## Zr3Zn3N in Fd-3m, Ga substituting for Zn (12-fold site), 1 in 12
DFT-HSE06 results
electronic DOS in a window of about ±0.4 eV centered on the Fermi energy: 0.505 states/eV per atom

## Ag14MnAu in P-1
DFT-PBEsol results
heat of formation: 0.03 eV per atom

## GaRh₃CaGe in P6̄m2, copper-on-gallium substitution (CuGa), on 1 of 6 sublattice sites
r2SCAN+rVV10 results
electronic DOS in a window of about ±0.4 eV centered on the Fermi energy: 0.483 states/eV per atom

## NbHf₃VC₅(010) surface in Imm2, 6.7 Å thick film
DFT-HSE06 results
calculated energy band gap: 0.00 eV

## RbZn4P3 in R-3m, C substituting for P (4-fold site), 1 in 12
DFT-r2SCAN results
lattice constant a: 3.964 Å
unit cell dimension c: 35.40 Å
average bond length at the dopant site (4 nearest neighbors): 2.021 Å
ΔV_atom/V_atom: -2.593 %

## TiZr₄C₅ in R3̄m, neutral interstitial nitrogen (Nᵢ), relative to the pure elements, supercell of 30 atoms
MACE-MPA-0 (machine-learned potential) results
formation energy E_f: 1.54 eV

## V2NAs in P63/mmc
SG4 results
electronic DOS in a window of about ±0.4 eV centered on the Fermi energy: 0.745 states/eV per atom

## Ir₅Cr in P4/mmm, ruthenium-on-iridium substitution (RuIr) (site 2 of 3), on 1 of 45 sublattice sites
DFT-HSE06 results
electronic DOS in a window of about ±0.4 eV centered on the Fermi energy: 0.683 states/eV per atom